At the HSE06 level, F$_{i}$–Zn$_{In}$ in cubic indium oxide (charge -1, spin 1/2, on the In site with 6 O at a mean 2.18 Å, about C1 symmetry, nucleus: In with 6 O at 2.15 to 2.24 Å, 4.51 Å from the atom with the most spin) shows an indium-115 quadrupole coupling constant eQV_zz/h of -115 MHz, a quadrupolar asymmetry parameter η$_{Q}$ of 0.60, a ∫(ρ↑ − ρ↓) dV over the atom's Voronoi cell of 0.000 electrons, a s contribution to the site's PAW-sphere spin magnetisation of -0.001 electrons and an atomic d spin population ρ$_{d}$ (PAW sphere) of 0.001 electrons. According to r2SCAN on HSE06 geometries, W$_{In}$ in IGZO (InGaZnO$_{4}$) [P2/m] (Ga and Zn ordered in rows, charge +2, spin 1/2, on the In site with 6 O at a mean 2.19 Å, about Ci symmetry, nucleus: In with 6 O at 2.13 to 2.30 Å, 3.34 Å from the atom with the most spin, mean of 2 alike) (remark: sensitive to the k-mesh) has an indium-115 quadrupole coupling constant eQV_zz/h of 148 MHz and a ∫(ρ↑ − ρ↓) dV over the atom's Voronoi cell of 0.003 electrons.